Simulation summary

| Formula | Symmetry | Case | Functional | Remark | Surface energy per unit area [J m-2] |
|---|---|---|---|---|---|
| NbRu6Al5 (001) surface | #71 | 12.7 Å film | hybrid DFT (HSE06) | doubtful: it includes the strain energy of another functional's geometry | 2.50 |
| Ba2RhPdGa (101) surface | #129 | 8.5 Å film | HSE12 | doubtful: it includes the strain energy of another functional's geometry | 0.68 |
| KAu3Sn3 (100) surface | #59 | 4.7 Å film | hybrid DFT (HSE06) | doubtful: it includes the strain energy of another functional's geometry | 0.40 |
| HfRuPtSi2 (100) surface | #119 | 7.9 Å film | HISS+SOC | doubtful: it includes the strain energy of another functional's geometry | 2.46 |
| W2Mo5 | I4/mmm | (001) surface, 11.0 Å film | DFT (r2SCAN) | - | 3.52 |
| La2AlSi | Amm2 | (010) surface, 4.5 Å film | DFT (r2SCAN) | - | 1.11 |
| BaVSn2F8 (010) surface | #2 | 16.5 Å film | DFT-PBEsol | - | 0.10 |
| WTi2VC4 (11-20) surface | #160 | 6.0 Å film | HSE12s | doubtful: it includes the strain energy of another functional's geometry | 3.37 |
| TiNbCN (110) surface | #109 | 7.7 Å film | DFT-PBEsol | - | 3.26 |
| ZrTa2C3 (010) surface | #15 | 4.8 Å film | hybrid DFT (HSE06) | doubtful: it includes the strain energy of another functional's geometry | 3.52 |
| Zr5Fe4Rh (101) surface | #123 | 6.2 Å film | SevenNet-l3i5 (machine-learned potential) | - | 1.91 |
| TiMoGe4 (110) surface | #22 | 6.4 Å film | DFT (r2SCAN) | - | 1.18 |
| InBiO4 (010) surface | #65 | 10.6 Å film | MACE-MPA-0 (machine-learned potential) | - | 0.34 |
| W3Ag (010) surface | #71 | 4.4 Å film | optB88-vdW | doubtful: it includes the strain energy of another functional's geometry | 2.21 |
| CoGaGe (110) surface | #216 | 7.9 Å film | DFT (r2SCAN) | - | 1.33 |
| TiCoAl (001) surface | #63 | 8.0 Å film | hybrid DFT (HSE06) | doubtful: it includes the strain energy of another functional's geometry | 2.26 |
| YSc2Al (110) surface | #99 | 11.7 Å film | DFT (r2SCAN) | - | 1.14 |
| SrYZn2Ga2 (11-20) surface | #164 | 4.4 Å film | MACE-MPA-0 (machine-learned potential) | - | 0.94 |
| Hf4ZrC2N3 (100) surface | #12 | 4.7 Å film | DFT-PBEsol | - | 3.24 |
| Ru3Ir2Co (10-10) surface | #164 | 4.6 Å film | DFT-PBEsol | - | 3.17 |
| RuRh3 (100) surface | #139 | 7.5 Å film | PET-OMat-S (machine-learned potential) | - | 2.62 |
| Ta5Cu4Ge4 (101) surface | #87 | 6.9 Å film | PET-OMat-S (machine-learned potential) | - | 1.89 |
| ordered GaP0.6As0.4 (100) surface | #44 | 3.9 Å film | DFT-PBEsol | - | 0.64 |
| MoRhCo2 | P3m1 | (11-20) surface, 5.3 Å film | DFT (LDA) | doubtful: it includes the strain energy of another functional's geometry | 3.06 |